First-principles data

rhombohedral uranyl fluoride (UO2F2) in R-3m by r2SCAN+D4 => formation energy -3.48 eV per atom [expt.: formation enthalpy = -399 kcal/mol, or -3.46 eV/atom (298 K)]
monoclinic Y2BrCl2 in C2/m by r2SCAN+rVV10 => formation energy -2.08 eV per atom
NbMo2O8 in Cm by DFT (r2SCAN) => net magnetic moment 0.00 μB per atom
orthorhombic lithium strontium scandium silicide LiSr2ScSi2 in Pmc21 by DFT (r2SCAN) => formation energy -0.54 eV per atom
trigonal Sn3Ge2Br8 in P-3m1 by r2SCAN+rVV10 => density 4.47 g/cm³, energy above competing phases 51 meV/atom, cohesive energy 2.99 eV/atom
Ca2(CN2)Te in P2/m by DD-RSH-CAM with spin-orbit coupling => calculated excess of the least direct gap over the band gap by DD-RSH-CAM 0.00 eV
orthorhombic barium iron sulfide BaFe2S3 in Cmcm by DFT (r2SCAN) => net magnetic moment 0.00 μB per atom
HfZr5Ir3 in Fmmm, compare: mixture by PBE against the same mixture => energy in PBE above the mixture of its competing phases 23 meV per atom
orthorhombic barium cadmium arsenide BaCdAs in Cmc21 by DFT (r2SCAN) => density 5.99 g/cm³, cohesive energy 2.94 eV/atom
trigonal BiCuTeBr2 in P3m1 by HSEsol => calculated band gap 1.63 eV
KNaFeSi4O10 in P-1 by r2SCAN+U (remark: the magnetic order is undecided) => largest atomic moment 3.40 μB, magnetisation 0.20 T, lead of parallel spins over the best other order 0.0 meV per magnetic atom
tetragonal silver zirconium fluoride AgZrF6 in I4/mmm by DFT (r2SCAN) => largest atomic moment 0.64 μB, magnetisation 0.00 T, lead of parallel spins over the best other order -11 meV per magnetic atom